orthorhombic WYN3 (space group Cmcm, no. 63), neutral missing W atom (VW), 30-atom host supercell; DFT (r2SCAN) (remark: doubtful); largest spin moment on one atom 1.476 μB
monoclinic V2SrO5 (space group P2_1/m, no. 11); DFT (PBEsol); largest spin moment on one atom 0.680 μB
trigonal Mn6Ag6Na6Te11S (space group P31m, no. 157); HLE17 (remark: not the ground state); largest spin moment on one atom 4.501 μB
tetragonal MnMgSi (space group P4/nmm, no. 129), (100) surface, thickness t = 3.8 Å; HSEsol (remark: doubtful: the result may owe much to the strain of another method's geometry); largest spin moment on one atom 3.530 μB
orthorhombic perovskite NbKO3, Si dopant on an O site (SiO) (6-fold site), sublattice concentration 1/18; AK13 (remark: doubtful: differences from other cells or methods may come from unequal k-meshes, smearings or other settings); largest spin moment on one atom 0.596 μB
Ruddlesden-Popper Fe2Sr3O6 (space group I4/mmm, no. 139), (101) surface, thickness t = 3.7 Å; r²SCAN+rVV10 (remark: not the ground state); largest spin moment on one atom 3.750 μB
pseudobrookite Ti2MgO5, Ru dopant on a Ti site (RuTi), sublattice concentration 1/12; DFT (r2SCAN) (remark: doubtful: two programs disagree under PBEsol); largest spin moment on one atom 1.208 μB
orthorhombic NiNaO2 (space group Pmmn, no. 59), (100) surface, thickness t = 4.2 Å; hybrid DFT (HSE06); largest spin moment on one atom 1.627 μB
CrZnSF5 (space group P1); DFT (r2SCAN); largest spin moment on one atom 2.540 μB
VAlO3 (space group P21/m), (100) surface, 4.9 Å film; PBEsol+U (remark: not the ground state); largest spin moment on one atom 1.971 μB
monoclinic GaIn5P3As3 (space group Cm, no. 8), neutral missing As atom (VAs) (site 2 of 3), 36-atom host supercell; LC-ωPBE; largest spin moment on one atom 0.176 μB
tetragonal CuSr2Ge2O7 (space group P-42_1m, no. 113), (100) surface, thickness t = 12.4 Å; SOGGA (remark: doubtful: the run may have ended in a false, metastable or unconverged electronic or spin state); largest spin moment on one atom 0.465 μB
rhombohedral MnBaS2O8 (space group R-3, no. 148); r²SCAN+rVV10; largest spin moment on one atom 4.478 μB
HfVO4 (space group Pmc21); rSCAN; largest spin moment on one atom 1.042 μB
Rb2NaMnH6 (space group P-3m1); DFT (r2SCAN) (remark: doubtful: differences from other cells or methods may come from unequal k-meshes, smearings or other settings); largest spin moment on one atom 1.708 μB
HfMnO4 (space group P2/c); HLE16 (remark: not the ground state); largest spin moment on one atom 3.444 μB
tetragonal AgTbTe2 (space group P-42_1m, no. 113), (100) surface, thickness t = 3.5 Å; hybrid DFT (HSE06) (remark: not the ground state); largest spin moment on one atom 5.889 μB
MgFeAlO4 (space group Imma); PBEsol+U; largest spin moment on one atom 4.215 μB
alpha-AlAgO2, Ta dopant on an Ag site (TaAg), sublattice concentration 1/7; MS0 (remark: doubtful: differences from other cells or methods may come from unequal k-meshes, smearings or other settings); largest spin moment on one atom 0.986 μB
TlMnSbI6 (space group P312), (11-20) surface, 7.5 Å film; r²SCAN+rVV10; largest spin moment on one atom 4.538 μB
cubic ReSrF6 (space group Fm-3m, no. 225); r²SCAN+rVV10; largest spin moment on one atom 1.772 μB
orthorhombic BiRaO2I (space group Cmcm, no. 63), Se dopant on an I site (SeI), sublattice concentration 1/8; DFT (PBEsol) (remark: doubtful: two programs disagree under PBEsol); largest spin moment on one atom 0.715 μB
brownmillerite Al2Ca2O5, Y dopant on a Ca site (YCa), sublattice concentration 1/8; DD-RSH-CAM (remark: doubtful: the result may have an error that comes from the set-up or the analysis); largest spin moment on one atom 0.065 μB
rhombohedral AgNiF2 (space group R-3m, no. 166), (11-20) surface, thickness t = 4.4 Å; HISS; largest spin moment on one atom 1.807 μB
tetragonal MoCs2OBr5 (space group I4mm, no. 107), (100) surface, thickness t = 3.7 Å; hybrid DFT (HSE06); largest spin moment on one atom 0.479 μB
NiO (space group R-3m); DFT (PBEsol); largest spin moment on one atom 1.306 μB; vs observed: ordered moment = 2 μB (rhombohedral, for Ni, neutron diffraction)
rhombohedral VBaF6 (space group R-3m, no. 166); SOGGA; largest spin moment on one atom 0.944 μB
tetragonal CrLaCl2F4 (space group I4/mmm, no. 139); PBEsol+U; largest spin moment on one atom 2.857 μB
monoclinic Bi2MnMgS4Cl2 (space group C2/m, no. 12), (010) surface, thickness t = 7.7 Å; DFT (r2SCAN) (remark: not the ground state); largest spin moment on one atom 4.429 μB
trigonal Ac2O3 (space group P-3m1, no. 164), N dopant on an O site (NO) (6-fold site), sublattice concentration 1/27; DFT (PBEsol) (remark: doubtful: two programs disagree under PBEsol); largest spin moment on one atom 0.795 μB
Co6BSn2 (space group Fm-3m); DFT (r2SCAN); largest spin moment on one atom 0.720 μB
Ba3SrTa2O9 (space group P63/m), neutral Ba vacancy (6-fold site), 30-atom cell; DFT (PBEsol); largest spin moment on one atom 0.259 μB